When a neutral vacant Ga site (Va_{Ga}) (site 5 of 5) in InGa5N5Sb (space group P3m1, #156) (36-site supercell) is calculated with r2SCAN, the density of states within about 0.4 eV of the Fermi energy is 0.151 states/eV per atom.

When a (001) thin film of YMnGe (around 14 Å in thickness, indices relative to the ordered structure's axes, outermost Y exchanged for Ga) is calculated with r2SCAN (remark: doubtful), the work function φ is 4.88 eV.

When TaMnGe (10-10) (space group P-62m, #189) (film 22.2 angstroms in thickness) is calculated with r2SCAN, the net magnetization is 0.97 μB per atom.

We ran r²SCAN+SOC on IrRh2Pt (11-20) (space group R-3m, #166) (film 4.1 angstroms in thickness) and found that its density of states within about 0.2 eV of the Fermi energy is 1.927 states/eV per atom.

We ran PBEsol on La3Pt4Ge2Si2 (space group Immm, #71) and found that its density of states within about 0.4 eV of the Fermi energy is 0.659 states/eV per atom.

When a 2D slab of W2STe3 (space group Pm, #6) (number of layers: 2) is calculated with r²SCAN+D3(BJ), the average nearest-neighbour interatomic distance is 2.610 angstrom, the thickness d from the bottommost to the topmost atom is 11.08 angstrom and the average spacing between adjacent layers is 7.048 angstrom.

When a neutral Bi self-interstitial (Bi_{i}) in TaBi6O12 (space group R-3, #148) (38-site supercell) is calculated with r2SCAN, the density of states within about 0.4 eV of the Fermi energy is 0.110 states/eV per atom.

We ran PBEsol on a neutral vacant C site (Va_{C}) in κ-carbide Co3AlC (35-site supercell) and found that its average outward displacement of the defect's nearest neighbors is -0.072 angstrom and its largest displacement magnitude among host-lattice atoms is 0.098 angstrom.

When neutral interstitial O (O_{i}) in Hf4SnC2Bi (space group P-6m2, #187) (32-site supercell) is calculated with MS-B86bl, the density of states within about 0.4 eV of the Fermi energy is 0.358 states/eV per atom.

When Hg3STe2 (010) (space group Cmc2_1, #36) (film 11.5 angstroms in thickness) is calculated with PET-OMAD-S (machine-learned potential), the surface energy per unit area is 0.14 J/m^2.

We ran PBEsol on Zn substituting for Al (Zn_{Al}) (site 2 of 2) in D022 vanadium trialuminide (1-in-27 replacement) and found that its density of states within about 0.4 eV of the Fermi energy is 0.329 states/eV per atom.

We ran r2SCAN on a neutral vacant Ag site (Va_{Ag}) in Co5NiAgCu (space group P2, #3) (32-atom cell, chemical potentials of the pure elements) and found that its defect formation energy is 0.49 eV.

We ran rVV10 on Bi substituting for Si in SiSb4Te7 (space group P-3m1) (1 in 4) and found that its substitutional energy is -0.40 eV.

We ran MACE-MPA-0 (machine-learned potential) on WV2IrO8 (space group Imm2, #44) (remark: doubtful: it relaxed to a cell whose proportions differ from the given one's by over 8%) and found that its lowest optical-branch frequency at the BZ center (negative for an imaginary mode) is 88.85 cm⁻¹.

When a neutral As-on-Zn antisite defect (As_{Zn}) in La2CdZnAs2O2 (space group P-4m2, #115) (32-site supercell) is calculated with r2SCAN (remark: doubtful: the moment doesn't fit the electron count, so bands are partly filled on this k-mesh), the M_tot per cell is 0.778 μB and the maximum site-projected spin moment is 0.247 μB.

When Ti2PtSi2 (space group P4/mbm) is calculated with optB88-vdW, the density of states within about 0.4 eV of the Fermi energy is 0.639 states/eV per atom.